First-principles data

Within r2SCAN meta-GGA, Y4TiO4Se4 (C2/m) (remark: has imaginary modes) is found to have a lowest phonon frequency ω_min (imaginary shown as negative) of -116 cm⁻¹, a phonon cut-off frequency ν_max of 640 cm⁻¹ and a frequency of the highest longitudinal optical (LO) mode at the Γ point of 640 cm⁻¹.
Within r2SCAN meta-GGA, BaRuF6 (R-3m, #166) (remark: has imaginary modes) is found to have a lowest phonon frequency ω_min (imaginary shown as negative) of -57 cm⁻¹, a phonon cut-off frequency ν_max of 649 cm⁻¹ and a frequency of the highest longitudinal optical (LO) mode at the Γ point of 645 cm⁻¹.
Within r2SCAN meta-GGA, La3InC (Pm-3m, #221) (remark: has imaginary modes) is found to have a lowest phonon frequency ω_min (imaginary shown as negative) of -242 cm⁻¹ and a phonon cut-off frequency ν_max of 386 cm⁻¹.
TlAgThCl6 (P-31c, #163) was studied in r²SCAN+rVV10 (remark: has imaginary modes), where its lowest phonon frequency ω_min (imaginary shown as negative) equals -13 cm⁻¹ and its phonon cut-off frequency ν_max equals 293 cm⁻¹.
Within r2SCAN meta-GGA, SrAl(PO4)2 (P-3m1) (remark: has imaginary modes) is found to have a lowest phonon frequency ω_min (imaginary shown as negative) of -51 cm⁻¹.
Within r²SCAN+rVV10, SrLaCuSe2S (Cmcm, #63) (remark: has imaginary modes) is found to have a lowest phonon frequency ω_min (imaginary shown as negative) of -23 cm⁻¹, a phonon cut-off frequency ν_max of 293 cm⁻¹ and a frequency of the highest longitudinal optical (LO) mode at the Γ point of 293 cm⁻¹.
MgSn(SO4)2 (C2/m) was studied in r2SCAN meta-GGA (remark: has imaginary modes), where its lowest phonon frequency ω_min (imaginary shown as negative) equals -81 cm⁻¹, its phonon cut-off frequency ν_max equals 1288 cm⁻¹ and its frequency of the highest longitudinal optical (LO) mode at the Γ point equals 1288 cm⁻¹.
YPd2Sb (Fm-3m, #225) was studied in r2SCAN meta-GGA (remark: has imaginary modes), where its lowest phonon frequency ω_min (imaginary shown as negative) equals -42 cm⁻¹ and its phonon cut-off frequency ν_max equals 175 cm⁻¹.
Within r2SCAN meta-GGA, Ca4Mg3H14 (P-62m, #189) (remark: has imaginary modes) is found to have a lowest phonon frequency ω_min (imaginary shown as negative) of -83 cm⁻¹, a phonon cut-off frequency ν_max of 1547 cm⁻¹ and a frequency of the highest longitudinal optical (LO) mode at the Γ point of 1540 cm⁻¹.
Ba5In2Al2IrO13Cl (P6_3/mmc, #194) was studied in r2SCAN meta-GGA (remark: has imaginary modes), where its lowest phonon frequency ω_min (imaginary shown as negative) equals -52 cm⁻¹ and its phonon cut-off frequency ν_max equals 1003 cm⁻¹.
Within r2SCAN meta-GGA, thortveitite-type Mg2As2O7 (C2/m, #12) (remark: has imaginary modes) is found to have a lowest phonon frequency ω_min (imaginary shown as negative) of -83 cm⁻¹, a phonon cut-off frequency ν_max of 1079 cm⁻¹ and a frequency of the highest longitudinal optical (LO) mode at the Γ point of 1078 cm⁻¹.
Within r²SCAN+rVV10, HfSn2F8 (C2/m, #12) (remark: has imaginary modes) is found to have a lowest phonon frequency ω_min (imaginary shown as negative) of -20 cm⁻¹ and a phonon cut-off frequency ν_max of 606 cm⁻¹.
Within r2SCAN meta-GGA, YAg2ScS4 (P2/m) (remark: has imaginary modes) is found to have a lowest phonon frequency ω_min (imaginary shown as negative) of -22 cm⁻¹, a phonon cut-off frequency ν_max of 333 cm⁻¹ and a frequency of the highest longitudinal optical (LO) mode at the Γ point of 331 cm⁻¹.
Zn2As2O7 (C2/m, #12) was studied in r2SCAN meta-GGA (remark: has imaginary modes), where its lowest phonon frequency ω_min (imaginary shown as negative) equals -87 cm⁻¹, its phonon cut-off frequency ν_max equals 1052 cm⁻¹ and its frequency of the highest longitudinal optical (LO) mode at the Γ point equals 1052 cm⁻¹.
Within r2SCAN meta-GGA, YVO4 (Cmcm, #63) (remark: has imaginary modes) is found to have a lowest phonon frequency ω_min (imaginary shown as negative) of -27 cm⁻¹, a phonon cut-off frequency ν_max of 989 cm⁻¹ and a frequency of the highest longitudinal optical (LO) mode at the Γ point of 989 cm⁻¹.
Ag2TaNbO6 (P4/mmm, #123) was studied in r2SCAN meta-GGA (remark: has imaginary modes), where its lowest phonon frequency ω_min (imaginary shown as negative) equals -165 cm⁻¹ and its phonon cut-off frequency ν_max equals 954 cm⁻¹.